Calculated properties

- chalcopyrite ZnSiAs2 in I-42d: DD-r²SCANH with spin-orbit coupling Eg^dir − Eg (DD-r2SCANH) 0.00 eV
- CdBeGe2Sb4 in I-4, (103) slab: DFT (r2SCAN) E_surf 0.59 J m⁻²
- PdHf2H2 in I4/mmm: DFT (r2SCAN) calculated bandgap energy 0.00 eV
- Ni2LiO4 in Imma: hybrid DFT (HSE06) thermal-conductivity-weighted median phonon mean free path at room temperature from HSE06 BTE calculations 94.3 nm, four-phonon scattering fraction for heat-carrying phonons at room temperature (BTE, HSE06) 1.9 %